Q: What does GGA-PBE give for Nb substituting for V (3-fold site) in V5B2Si (Fmmm) (1 in 20)?
A: The density of states within about 0.4 eV of the Fermi level is 0.459 states/eV per atom.

Task: estimate the GGA-PBE result for the (100) face of ZrVSi₂ (Pmn2₁) (slab thickness = 3.7 Å).
Answer: work function 3.99 eV